| formula | symmetry | functional | atomic volume [A^3/atom] |
|---|---|---|---|
| tetragonal Cu<sub>6</sub>Ca<sub>2</sub>As<sub>5</sub> | I4/mmm | r2SCAN | 17 |
| tetragonal PtPdLi<sub>2</sub>H<sub>2</sub> | P4/mmm | vdW-DF-cx | 10 |
| tetragonal Al<sub>5</sub>Li<sub>2</sub>H | I-4m2 | r2SCAN | 15 |
| monoclinic Mo<sub>2</sub>BeO<sub>7</sub> | C2 | r2SCAN | 15 |